Q: What does r²SCAN give for the 11 O atoms (those within 4 Å of the defect) at an O vacancy (charge +2; the missing O was bonded to 2 Ga and 1 Zn; nearest metals Ga at 1.8 Å, Zn at 1.9 Å, Ga at 2.7 Å, Ga at 2.7 Å and Ga at 3.4 Å) in amorphous 2:1:1 indium-gallium-zinc oxide (remark: not checked against measurements; a learned potential made the glass; without the cell's charged background, about 0.2 eV higher per unit of positive charge)?
A: The initial-state contribution to the mean oxygen 1s binding-energy shift from the same atoms in the absence of the defect is 0.12 eV.

Q: What does r²SCAN give for the 12 non-hydroxyl O atoms (those within 4 Å of the defect) at interstitial H (charge -1; as a hydroxyl; nearest metals Zn at 2.5 Å, Zn at 2.6 Å, In at 2.7 Å, In at 2.7 Å and In at 2.8 Å) in a-In-Zn-O (cation ratio In:Zn = 5:1) (remark: not checked against measurements; a learned potential made the glass; it may ionize in a larger cell; metals trap two of the electrons, and in HSE06 such forms are almost never as stable as charge +1; without the cell's charged background, about 0.2 eV higher per unit of positive charge)?
A: The initial-state contribution to the mean oxygen 1s binding-energy shift from the same atoms in the absence of the defect is 0.03 eV.

Q: What does r²SCAN give for the 12 O atoms (those within 4 Å of the defect) at an O vacancy holding one H (charge +1; as H on metal; the missing O was bonded to 2 Ga and 1 Zn; nearest metals Ga at 2.0 Å, Ga at 2.0 Å, Zn at 2.6 Å, Ga at 3.1 Å and Ga at 3.3 Å) in amorphous Ga-Zn oxide (Ga:Zn = 5:1) (remark: not checked against measurements; a learned potential made the glass; without the cell's charged background, about 0.2 eV higher per unit of positive charge)?
A: The initial-state contribution to the mean oxygen 1s binding-energy shift from the same atoms in the absence of the defect is 0.17 eV.

Q: What does r²SCAN give for the 19 O atoms (those within 4 Å of the defect) at an O vacancy holding two H (charge 0; as two H on metals; the missing O was bonded to 2 In and 2 Zn; nearest metals In at 2.1 Å, Zn at 2.2 Å, Zn at 2.4 Å, In at 2.8 Å and Zn at 3.0 Å) in a-In-Zn-O (cation ratio In:Zn = 1:2) (remark: not checked against measurements; a learned potential made the glass; includes a lasting rearrangement of the glass)?
A: The initial-state contribution to the mean oxygen 1s binding-energy shift from the same atoms in the absence of the defect is 0.07 eV.

Task: estimate the r²SCAN result for the 12 O atoms (those within 4 Å of the defect) at an O vacancy (charge 0; the missing O was bonded to 4 In; nearest metals In at 1.6 Å, In at 1.9 Å, In at 2.0 Å, In at 2.7 Å and In at 3.6 Å) in amorphous 4:1:1 indium-gallium-zinc oxide (remark: not checked against measurements; a learned potential made the glass).
Answer: initial-state contribution to the mean oxygen 1s binding-energy shift from the same atoms in the absence of the defect 0.09 eV

Task: estimate the PBEsol on HSE06 geometries result for the model's 10 O atoms bonded to four Al in the amorphous Al2O3 in a stack of non-crystalline Al2O3 layer over a non-crystalline InGaZnO4 underlayer (remark: atoms' shifts narrowly missed their lab check; one small model of the interface).
Answer: mean initial-state O 1s binding energy shift relative to the average in the amorphous Al2O3 interior 0.25 eV, minimum O 1s binding energy shift without final-state screening, measured from the average line inside the amorphous Al2O3 -0.13 eV and max. initial-state O 1s BE shift (vs. mean BE inside the a-Al2O3) 1.08 eV

Task: estimate the r²SCAN result for the 13 O atoms (those within 4 Å of the defect) at an O vacancy holding one H (charge -1; as H on metal; the missing O was bonded to 1 In and 2 Ga; nearest metals Ga at 1.8 Å, Ga at 2.0 Å, In at 2.4 Å, Ga at 2.8 Å and In at 3.1 Å) in a-In-Ga-O (cation ratio In:Ga = 2:1) (remark: not checked against measurements; a learned potential made the glass; it may ionize in a larger cell; metals trap two of the electrons, and in HSE06 such forms are almost never as stable as charge +1; without the cell's charged background, about 0.2 eV higher per unit of positive charge).
Answer: initial-state contribution to the mean oxygen 1s binding-energy shift from the same atoms in the absence of the defect -0.12 eV

Q: What does r²SCAN give for the 12 O atoms (those within 4 Å of the defect) at interstitial H (charge -1; as H on metal; nearest metals Ga at 1.6 Å, Ga at 2.1 Å, In at 3.1 Å, Ga at 3.3 Å and Ga at 3.4 Å) in amorphous 1:4:1 indium-gallium-zinc oxide (remark: not checked against measurements; a learned potential made the glass; usually not the lowest form at this charge; includes a lasting rearrangement of the glass; without the cell's charged background, about 0.2 eV higher per unit of positive charge)?
A: The initial-state contribution to the mean oxygen 1s binding-energy shift from the same atoms in the absence of the defect is -0.04 eV.

Q: What does r²SCAN give for the 12 O atoms (those within 4 Å of the defect) at an O vacancy (charge +2; the missing O was bonded to 1 Ga and 2 Zn; nearest metals Zn at 2.0 Å, Zn at 2.7 Å, Ga at 2.7 Å, Zn at 2.8 Å and Zn at 3.0 Å) in a-Ga-Zn-O (cation ratio Ga:Zn = 1:5) (remark: not checked against measurements; a learned potential made the glass; includes a lasting rearrangement of the glass; without the cell's charged background, about 0.2 eV higher per unit of positive charge)?
A: The initial-state contribution to the mean oxygen 1s binding-energy shift from the same atoms in the absence of the defect is 0.20 eV.

Task: estimate the r²SCAN result for the 13 O atoms (those within 4 Å of the defect) at an O vacancy (charge 0; the missing O was bonded to 1 Ga and 2 Zn; nearest metals Zn at 1.6 Å, Ga at 1.6 Å, Zn at 2.1 Å, Zn at 3.3 Å and Ga at 3.3 Å) in amorphous 1:1:2 indium-gallium-zinc oxide (remark: not checked against measurements; a learned potential made the glass; includes a lasting rearrangement of the glass).
Answer: initial-state contribution to the mean oxygen 1s binding-energy shift from the same atoms in the absence of the defect -0.04 eV

Q: What does r²SCAN give for the 11 non-hydroxyl O atoms (those within 4 Å of the defect) at interstitial H (charge -1; as a hydroxyl; nearest metals In at 2.5 Å, In at 2.6 Å, In at 2.7 Å, In at 2.7 Å and In at 3.0 Å) in amorphous 10:1:1 indium-gallium-zinc oxide (remark: not checked against measurements; a learned potential made the glass; it may ionize in a larger cell; metals trap two of the electrons, and in HSE06 such forms are almost never as stable as charge +1; includes a lasting rearrangement of the glass; without the cell's charged background, about 0.2 eV higher per unit of positive charge)?
A: The initial-state contribution to the mean oxygen 1s binding-energy shift from the same atoms in the absence of the defect is -0.09 eV.

Q: What does r²SCAN give for the 13 O atoms (those within 4 Å of the defect) at interstitial H (charge -1; as H on metal; nearest metals Zn at 1.6 Å, In at 2.0 Å, Zn at 2.4 Å, Zn at 2.6 Å and Zn at 3.2 Å) in amorphous 5:1:6 indium-gallium-zinc oxide (remark: not checked against measurements; a learned potential made the glass; usually not the lowest form at this charge; includes a lasting rearrangement of the glass; without the cell's charged background, about 0.2 eV higher per unit of positive charge)?
A: The initial-state contribution to the mean oxygen 1s binding-energy shift from the same atoms in the absence of the defect is -0.07 eV.

Task: estimate the r²SCAN result for the 13 O atoms (those within 4 Å of the defect) at an O vacancy (charge 0; the missing O was bonded to 2 In and 2 Ga; nearest metals Ga at 1.6 Å, In at 2.0 Å, In at 2.2 Å, Ga at 2.2 Å and Zn at 3.5 Å) in amorphous 2:3:1 indium-gallium-zinc oxide (remark: not checked against measurements; a learned potential made the glass).
Answer: initial-state contribution to the mean oxygen 1s binding-energy shift from the same atoms in the absence of the defect 0.05 eV

Task: estimate the r²SCAN result for the 14 O atoms (those within 4 Å of the defect) at an O vacancy holding two H (charge 0; as two H on metals; the missing O was bonded to 2 In, 1 Ga and 1 Zn; nearest metals Zn at 2.1 Å, Ga at 2.1 Å, In at 2.2 Å, In at 2.3 Å and In at 3.4 Å) in amorphous 5:1:3 indium-gallium-zinc oxide (remark: not checked against measurements; a learned potential made the glass).
Answer: initial-state contribution to the mean oxygen 1s binding-energy shift from the same atoms in the absence of the defect -0.04 eV

Q: What does r²SCAN give for the 12 O atoms (those within 4 Å of the defect) at an O vacancy holding one H (charge +1; as H on metal; the missing O was bonded to 2 Ga and 2 Zn; nearest metals Zn at 1.8 Å, Ga at 1.9 Å, Ga at 2.4 Å, Zn at 2.4 Å and Ga at 3.5 Å) in amorphous 1:3:6 indium-gallium-zinc oxide (remark: not checked against measurements; a learned potential made the glass; without the cell's charged background, about 0.2 eV higher per unit of positive charge)?
A: The initial-state contribution to the mean oxygen 1s binding-energy shift from the same atoms in the absence of the defect is 0.07 eV.

Task: estimate the r²SCAN result for the 12 O atoms (those within 4 Å of the defect) at an O vacancy holding one H (charge +1; as H on metal; the missing O was bonded to 2 In and 2 Zn; nearest metals Zn at 1.9 Å, In at 2.1 Å, In at 2.2 Å, Zn at 2.3 Å and Zn at 3.0 Å) in a-In-Zn-O (cation ratio In:Zn = 1:1) (remark: not checked against measurements; a learned potential made the glass; without the cell's charged background, about 0.2 eV higher per unit of positive charge).
Answer: initial-state contribution to the mean oxygen 1s binding-energy shift from the same atoms in the absence of the defect 0.11 eV

Task: estimate the r²SCAN result for the 12 non-hydroxyl O atoms (those within 4 Å of the defect) at interstitial H (charge +1; as a hydroxyl; nearest metals Ga at 2.5 Å, In at 2.6 Å, Ga at 2.6 Å, In at 2.6 Å and Ga at 2.7 Å) in a-In-Ga-O (cation ratio In:Ga = 1:5) (remark: not checked against measurements; a learned potential made the glass; without the cell's charged background, about 0.2 eV higher per unit of positive charge).
Answer: initial-state contribution to the mean oxygen 1s binding-energy shift from the same atoms in the absence of the defect 0.12 eV

Task: estimate the r²SCAN result for the 17 O atoms (those within 4 Å of the defect) at an O vacancy holding two H (charge 0; as two H on metals; the missing O was bonded to 3 In and 1 Ga; nearest metals In at 2.1 Å, Ga at 2.2 Å, In at 2.4 Å, In at 2.4 Å and Ga at 3.7 Å) in amorphous 3:2:1 indium-gallium-zinc oxide (remark: not checked against measurements; a learned potential made the glass).
Answer: initial-state contribution to the mean oxygen 1s binding-energy shift from the same atoms in the absence of the defect -0.13 eV

Task: estimate the r²SCAN result for the 13 non-hydroxyl O atoms (those within 4 Å of the defect) at interstitial H (charge -1; as a hydroxyl; nearest metals Ga at 2.5 Å, Zn at 2.5 Å, Zn at 2.5 Å, Zn at 2.6 Å and Ga at 2.7 Å) in amorphous Ga-Zn oxide (Ga:Zn = 2:1) (remark: not checked against measurements; a learned potential made the glass; metals trap two of the electrons; includes a lasting rearrangement of the glass; without the cell's charged background, about 0.2 eV higher per unit of positive charge).
Answer: initial-state contribution to the mean oxygen 1s binding-energy shift from the same atoms in the absence of the defect 0.02 eV

Q: What does r²SCAN give for the 12 O atoms (those within 4 Å of the defect) at an O vacancy (charge +2; the missing O was bonded to 2 In and 1 Zn; nearest metals In at 2.1 Å, Zn at 2.4 Å, In at 3.0 Å, Zn at 3.0 Å and In at 3.2 Å) in a-In-Zn-O (cation ratio In:Zn = 2:1) (remark: not checked against measurements; a learned potential made the glass; includes a lasting rearrangement of the glass; without the cell's charged background, about 0.2 eV higher per unit of positive charge)?
A: The initial-state contribution to the mean oxygen 1s binding-energy shift from the same atoms in the absence of the defect is 0.01 eV.

Q: What does r²SCAN give for the 14 non-hydroxyl O atoms (those within 4 Å of the defect) at interstitial H (charge +1; as a hydroxyl; nearest metals In at 2.5 Å, In at 2.6 Å, Ga at 2.6 Å, Zn at 2.7 Å and In at 2.7 Å) in amorphous 2:1:3 indium-gallium-zinc oxide (remark: not checked against measurements; a learned potential made the glass; without the cell's charged background, about 0.2 eV higher per unit of positive charge)?
A: The initial-state contribution to the mean oxygen 1s binding-energy shift from the same atoms in the absence of the defect is 0.12 eV.

Task: estimate the r²SCAN result for the 11 non-hydroxyl O atoms (those within 4 Å of the defect) at interstitial H (charge +1; as a hydroxyl; nearest metals Zn at 2.3 Å, Zn at 2.4 Å, Ga at 2.5 Å, Zn at 2.5 Å and Zn at 2.5 Å) in a-Ga-Zn-O (cation ratio Ga:Zn = 1:2) (remark: not checked against measurements; a learned potential made the glass; without the cell's charged background, about 0.2 eV higher per unit of positive charge).
Answer: initial-state contribution to the mean oxygen 1s binding-energy shift from the same atoms in the absence of the defect 0.18 eV

Q: What does r²SCAN give for the 12 O atoms (those within 4 Å of the defect) at an O vacancy (charge 0; the missing O was bonded to 1 In and 2 Ga; nearest metals Ga at 1.5 Å, In at 1.9 Å, Ga at 2.4 Å, In at 3.2 Å and Ga at 3.6 Å) in a-In-Ga-O (cation ratio In:Ga = 1:2) (remark: not checked against measurements; a learned potential made the glass)?
A: The initial-state contribution to the mean oxygen 1s binding-energy shift from the same atoms in the absence of the defect is -0.06 eV.

Q: What does r²SCAN give for the 11 O atoms (those within 4 Å of the defect) at interstitial H (charge -1; as H on metal; nearest metals Zn at 1.7 Å, In at 1.9 Å, In at 2.8 Å, Zn at 2.8 Å and Zn at 2.9 Å) in amorphous In-Zn oxide (In:Zn = 1:5) (remark: not checked against measurements; a learned potential made the glass; usually not the lowest form at this charge; without the cell's charged background, about 0.2 eV higher per unit of positive charge)?
A: The initial-state contribution to the mean oxygen 1s binding-energy shift from the same atoms in the absence of the defect is -0.14 eV.